{"formula": "tetragonal Al2GaInN4", "sg": "No. 82", "case": "(100) surface plane, film 11.5 angstroms in thickness", "xc": "GGA-PBE", "electron affinity [eV]": 4.36}